First-principles data

Compound & Space group & System & Theory & Remark & Result \\
\hline
the gas-phase dissociation RuI(CO)2⁺ → RuI(CO)⁺ + CO & - & - & ωB97M-V//ωB97X-D3(BJ) & not checked against measurements & E$_{diss}$ at 0 K 1.72 eV \\
Os2Al3 & I4/mmm & randomly placed Al vacancies, 6.0 per 100 lattice sites, or 10% of the Al sites & GGA-PBEsol & - & d$_{min}$(Os–Os) 2.39 Å; smallest separation between any osmium atom and its nearest aluminum neighbour 2.45 Å; d$_{min}$(Al–Al) 2.55 Å \\
hexagonal gallium mononitride & P6$_3$mc & B4 structure, fully relaxed (pure) shear in the (0001)[2$\bar{1}$$\bar{1}$0] system & r²SCAN & - & shortest Ga–N bond length at peak stress among bonds present in the unstrained crystal 1.92 Å; maximum Ga–N bond length at peak stress (bonds as defined in the unstrained crystal) 2.03 Å \\
wurtzite ZnO alloyed with Li and Ga at 25% and 25% of the cation sites, respectively & - & zero stress, one Zn$_{24}$Li$_{12}$Ga$_{12}$O$_{48}$ special quasirandom structure (SQS), single-domain & HSE & not checked against measurements & stiffness matrix element C11 168 GPa; stiffness matrix element C12 79 GPa; stiffness matrix element C13 70 GPa; stiffness matrix element C33 173 GPa; stiffness matrix element C44 43 GPa \\
H atom elimination from SnH$_3$(SH) upon gas-phase electron capture to leave the SnH$_2$(SH)⁻ anion & - & - & r2SCAN-D4//ωB97X-D3(BJ) & not checked against measurements & E$_{th}$ (thermochemical, 0 K) 0.74 eV \\
two-atom system of uncharged Br and Rb in free space & - & lowest-energy electronic solution found & scalar-relativistic r2SCAN & - & E(HOMO) at a distance of 0.7 Å -3.78 eV; E(HOMO) at a distance of 0.8 Å -3.13 eV; E(HOMO) at a distance of 0.9 Å -2.52 eV; E(HOMO) at a distance of 1 Å -1.98 eV; E(HOMO) at a distance of 1.1 Å -2.80 eV; E(HOMO) at a distance of 1.2 Å -2.53 eV \\
otherwise hydrogen-terminated Si(001)-2×1 surface & - & reaction SnH3* + H* → SnH2* + H2(g) (elimination from an adsorbed fragment; the group's H leaves with the other site's H) at the two atoms of one dimer (Ge-SnH3 and Ge-H), in-plane supercell area of 2.36 nm² & r2SCAN+rVV10 & not checked against measurements; the path's product lies well above the lowest & ΔE$_{rxn}$ (to separated products) 1.77 eV; reaction energy (to the adsorbed products, before desorption) 1.67 eV; gaseous product desorption energy 0.10 eV \\
amorphous InGaO_x (In/Ga = 3/1) & - & O atom (bonded to 4 In; 3.40 Å from the defect) at an O vacancy (charge 0; the missing O was bonded to 3 In; nearest metals In at 1.8 Å, In at 2.2 Å, In at 2.3 Å, In at 2.8 Å and Ga at 3.8 Å) & r²SCAN & not checked against measurements; a learned potential made the glass; with the core hole its sign may differ & initial-state O 1s core-level shift (CLS) from the mean O binding energy in the defect-free film 0.19 eV; initial-state O 1s core-level binding energy shift relative to the same atom in the defect-free structure 0.08 eV \\